First-principles data

DFT (r2SCAN) gives YPd2Sn4 (Pnma) a plasma energy of 2.70 eV, a square root of the mean-square Fermi velocity of 4.14 ×10⁵ m/s, a product of electrical resistivity ρ and carrier mean free path λ of 30.3 ×10⁻¹⁶ Ω m², a minimum plasma frequency of 2.29 eV, a maximum plasma energy ħω_p of 3.22 eV and a resistivity–mean free path product along the best axis of 21.7 ×10⁻¹⁶ Ω m².
r²SCAN+rVV10 shifted to the HSE06 gap predicts that Li$_{2}$ZrCl$_{6}$ (#163) has an energy at which direct absorption first reaches 1 per micrometre of 4.94 eV, a computed E$_{onset}$ − E$_{g}$ of 0.11 eV, an energy at which direct absorption first reaches 10 per micrometre of 5.10 eV, an α$_{dir}$(589 nm) of 0.00 per μm and a theoretical maximum power conversion efficiency of a 0.5 μm thick solar cell from direct absorption of 0.0 %.
r²SCAN+U+rVV10 gives Tl$_{2}$HgMnCl$_{6}$ (#12) a formation enthalpy of -1.2 eV per atom.
DFT (r2SCAN) gives ScIrSi2 (Pnma) a DOS at the Fermi level of 0.15 per eV per atom.